Computed values

| formula | space group | case | theory | remark | result | expt. |
|---|---|---|---|---|---|---|
| Be₂MgS₃ | Cmc2₁, No. 36 | - | HSE06 hybrid DFT | - | computed band gap 5.06 eV | - |
| Ba4PtP2 | I-42d | - | HSE06 hybrid DFT | - | computed band gap 1.19 eV | - |
| TiMn₂Ge | Fm3̄m, No. 225 | - | r2SCAN meta-GGA | - | largest atomic moment 3.16 μB; magnetisation 1.00 T; size of the spin polarisation at Fermi level 15 % | - |
| CuB2O4 | I-42d | element: Cu | PBEsol+U+V (U and V by linear response) | - | largest moment of an atom by PBEsol+U+V 0.74 μB | - |
| CsGeSe₂ | C2/m, No. 12 | - | r2SCAN+rVV10 | - | bulk modulus 17 GPa | - |
| In₄LaRbI₈ | I4̄, No. 82 | - | a fit to the RPA's screening (on r2SCAN's bands) | - | inverse range of the screening 1.13 Å⁻¹ | - |
| Ga₂Ge₃O₉ | Cm, No. 8 | compare: mixture | LDA against the same mixture relaxed again | - | energy in LDA above the mixture of its competing phases 37 meV per atom | - |
| Os₂Mo₂N | P6₃/mmc, No. 194 | - | vdW-DF-cx | - | volume 12.7 Å³ per atom | - |
| CuTi₂B₃ | Cmcm, No. 63 | - | r2SCAN meta-GGA | - | magnetic moment 0.00 μB per atom | - |
| PtGeIrAsS2 | Pc | - | r2SCAN+rVV10 | - | computed least direct gap 1.64 eV | - |
| Ga₂NaKTe₄ | C2/c, No. 15 | - | r2SCAN+rVV10 | - | density 4.43 g/cm³; energy above competing phases 28 meV/atom; cohesive energy 3.00 eV/atom | - |
| α-TiO | - | - | r2SCAN+U | - | computed least direct gap 0.45 eV | - |
| AlSb | P4̄2₁m, No. 113 | - | HSE06 hybrid DFT | - | computed least direct gap 1.60 eV | AlSb (F-43m): smallest direct gap = 2.32 eV |
| Cu₃NaO₂ | Ibam, No. 72 | - | HSE06 hybrid DFT | - | computed least direct gap 2.31 eV | - |
| (1 1 0)-oriented ZnCd₂HgMg₄Sb₁₆ surface | P1, No. 1 | - | r2SCAN+rVV10 | - | surface energy 0.38 J/m² | - |
| (1 1 1)-oriented NiNb₂ surface | P4₂/mnm, No. 136 | - | r2SCAN meta-GGA | - | surface energy 2.50 J/m² | - |
| SnP₂O₇ | P6₃/m, No. 176 | - | r2SCAN meta-GGA | - | electron effective mass 0.61 electron masses | - |
| SnMgLi | F4̄3m, No. 216 | - | r2SCAN+rVV10 | - | formation energy -0.20 eV per atom | - |
| LiMo3N4 | P63/mmc | - | r2SCAN meta-GGA | - | formation energy -0.68 eV per atom | - |
| V7SbO20 | P1 | - | r2SCAN+rVV10 | - | lowest optical vibration 66 cm⁻¹; highest vibration at Γ, with the longitudinal shift 1076 cm⁻¹ | - |
| La₃As₂Se | Immm, No. 71 | - | r2SCAN+rVV10 | - | formation energy -2.04 eV per atom | - |
| Sn2TeS3Cl2 | P1 | - | r2SCAN+rVV10 | - | bulk modulus 20 GPa | - |
| Al₂GaTi | I4/mmm, No. 139 | - | r2SCAN, for the best-conducting or the mean polarisation | above a zero of ε1 at 1.01 eV that is too damped to count | energy of the lowest plasmon for the best-conducting or the mean polarisation 15.98 eV | - |
| CsTiMoO₈As | P3, No. 143 | - | DD-r2SCANH with spin-orbit coupling | - | excess of the least direct gap over the band gap by DD-r2SCANH 0.00 eV | - |